an orthorhombic (Pca2_1) Hf0.5Zr0.5O2(001) ferroelectric capacitor with Mo(110) electrodes at zero bias (8 cation planes thick, ordered alloy, bcc Mo strained to fit the film, abrupt single-domain model, polarization counted from cubic fluorite, with 1/2 O removed for each outermost cation at its top interface, at the top electrode) was studied in r2SCAN+rVV10 (remark: this method missed its lab check; includes any change in the interface's bonding), where its change in electron barrier height on polarisation reversal (pointing away from the electrode minus towards it) equals 0.51 eV, its change in electron Schottky barrier height on polarization reversal, scaled to a thick film (P away from minus toward the electrode) equals 0.54 eV and its effective screening length λ_eff equals 0.044 angstrom.
the aqueous conversion of [Au(C2H3N3)(H2O)3]³⁺ (square planar, singlet, ligand bound by 1 ring N, protonated at ring N) to [Au(C2H4N3)(OH)(H2O)2]³⁺ (square planar, singlet, ligand bound by 1 ring N, protonated at ring N ×2) (balanced by liquid water; ligand, in any protonation state: 1,2,4-triazole) was studied in ωB97M-V/SMD//B3LYP-D4 with 12 explicit outer waters and a learned potential's vibrations (remark: not checked against measurements; unsure by about 10 kJ/mol), where its change in standard Gibbs free energy at 25 °C equals 31.0 kJ mol⁻¹.
Within DFT (LDA), wurtzite GaN with Lu on 25% of the cation sites (stress-free, one quasi-random Ga36Lu12N48 cell, uniform polarization reversal through the layered hexagonal structure) (remark: not checked against measurements) is found to have a polarisation switching barrier of 283.4 meV per formula unit, a ΔE(reversed − initial), same dopant site occupancy of 5.9 meV per formula unit and a ferroelectric polarization P_s along c, half of the total reversal 2P_s of 119.6 μC/cm2.
Within ωB97M-V//ωB97X-D3(BJ), the gas-phase dissociative electron attachment e⁻ + MoCp2H2 → MoCp2H + H⁻ (remark: not checked against measurements) is found to have a 0 K thermochemical threshold energy of 2.01 eV.
Within PBEsol ΔSCF on r2SCAN geometries, a nitrogen interstitial paired with an oxygen interstitial in Si-I (charge +1, atom: N with 3 Si at 1.72 to 1.75 Å, part of the defect) (remark: such values missed their lab check; one k-point can split like atoms by about 0.3 eV) is found to have a N 1s core-level binding energy shift relative to substitutional N on the Si site in charge state -1 of 0.53 eV.
Within PBE0-D3(BJ), the gas-phase reaction PMe2Ph → PMe2 + Ph is found to have a R(P-C_LG) in the reactant, LG = leaving group of 1.829 angstrom, a summed Wiberg-Mayer bond order to the departing ligand of 0.96, a relaxed force constant (1/compliance constant) of the scissile bond of 299 N/m, an atoms-in-molecules (AIM) charge on the leaving ligand in the reactant of -0.58 e and an unrelaxed electronic dissociation energy of 367 kJ mol⁻¹.
gaseous MoCl5(NMe3) (name: pentachloro(trimethylamine)molybdenum) was studied in ωB97M-V without VV10//ωB97X-D3(BJ) (remark: not checked against measurements), where its static electronic polarizability (α_xx + α_yy + α_zz)/3 equals 25.5 Å³.
Within LC-ωPBE-D3(BJ)/SMD//B3LYP-D4, the aqueous cleavage of the Si-C bond of SiF3-CH3 (a cluster model of a low-k organosilicate) by water (2 further explicit waters, in pure water, an alternative to the lowest path found, associative path) (remark: this method missed its lab check) is found to have a Gibbs free energy barrier at 25 °C (largest rise from the reactants or any preceding minimum) of 159.6 kJ mol⁻¹.
Within transition-state theory on CCSD(T)//PBE0-D3(BJ), the gas-phase reaction In(NEtMe)3 + NH3 → In(NH2)(NEtMe)2 + HNEtMe (remark: not checked against measurements; the saddle lies below the separated products; the reactants first form a complex; the barrier from the reactants' complex may be much higher) is found to have a lg(k′/s⁻¹) at 200 °C and 100 Pa coreactant partial pressure, pseudo-first-order of 4.8, a lg(k′/s⁻¹) at 300 °C and 100 Pa coreactant partial pressure, pseudo-first-order of 4.3 and a lg(k′/s⁻¹) at 400 °C and 100 Pa coreactant partial pressure, pseudo-first-order of 4.0.
Within optB88-vdW//rev-vdW-DF2, a cyclo[C(CH3)CH2CH2CH2CH] adsorbate on PtSi(011) with Si termination (axes b < a < c) (remark: the same calculation in rev-vdW-DF2 missed its lab check on binding energies) is found to have an adsorption free energy in the harmonic approximation at 200 °C and 10 Pa of -0.38 eV, an adsorption free energy in the harmonic approximation at 300 °C and 10 Pa of -0.09 eV and an adsorption free energy in the harmonic approximation at 400 °C and 10 Pa of 0.19 eV.
Within r2SCAN+rVV10//rev-vdW-DF2, *AlHCl2 → *AlHCl + *Cl on the Al/Ni-terminated NiAl(110) facet (remark: this method puts whole depositions too far uphill) is found to have a ΔE_rxn (species adsorbed separately) of 0.39 eV.
AlH(CH3)Cl* on Al/Rh-terminated RhAl(110) was studied in detailed balance with unit sticking on r2SCAN+rVV10//rev-vdW-DF2 (remark: the same calculation in rev-vdW-DF2 missed its lab check on binding energies), where its log10 of the thermal desorption rate constant k_des in s⁻¹ at 200 °C equals -13.7, its log10 of the thermal desorption rate constant k_des in s⁻¹ at 300 °C equals -8.3 and its log10 of the thermal desorption rate constant k_des in s⁻¹ at 400 °C equals -4.6.
A Zn atom (neighbours O at 1.95, 1.96 and 2.00 Å; H at 1.63 Å; nearest metal Ga at 2.95 Å; 1.63 Å from the defect) at an O vacancy holding two H (charge 0; as two H on metals; the missing O was bonded to 2 Ga and 1 Zn; nearest metals Ga at 1.9 Å, Zn at 2.1 Å, Ga at 2.5 Å, Ga at 3.1 Å and Zn at 3.4 Å) in glassy InGaZnO4 was studied in LAK ΔSCF on r2SCAN geometries (remark: not checked against measurements; a learned potential made the glass), where its Zn 2p core-level binding energy shift relative to the Zn average in the defect-free film equals -0.01 eV.
The reaction HfI4* → Hf vacancy + HfI4(g) at a top Hf atom (originally bonded to 6 F) on amorphous HfF4 (1.39 nm² cell) was studied in rev-vdW-DF2//r2SCAN+rVV10 (remark: not checked against measurements; a state may be metastable; one site of one small amorphous model), where its etch product desorption energy equals 1.15 eV.
Within transition-state theory on r2SCAN+rVV10, bis(cyclopentadienyl)dimethylhafnium adsorbed on a full inhibitor layer of trimethoxy(propyl)silane (bound by Si(nPr)(OMe)3 + H* → SiC5H13O2* + CH4O; 2.8 per nm²), less one molecule per cell, on non-crystalline SiO2 with 4.1 surface OH groups per square nanometer (in-plane cell area 1.45 nm², pressure of the gas 10 Pa) (remark: not checked against measurements; one patch of a glass that a learned potential made; the slab has a lower form; with estimated vibrations) is found to have a log₁₀ of the equilibrium fractional surface coverage of the undissociated molecule at 250 °C, reactions excluded of -7.4.
The reaction P=O + H2O → P(OH)-OH of one molecule with one P=O bond in BPSG (Si28B6P4O75 model, Si:B:P = 14:3:2) (at one 1.46 Å bond picked for a low product, with the attacked P bonded to 4 O, and the double bond's O to 1 P, in the product) was studied in r2SCAN+rVV10 (remark: the glass is a bond-switching model; other bonds change too), where its distance from the attacked P to the double bond's O equals 3.19 Å, its P(attacked)–O(molecule) distance equals 1.53 angstrom, its separation of the migrating hydrogen from the molecule-derived oxygen equals 2.95 angstrom and its distance from the double bond's O to the transferred H equals 0.97 Å.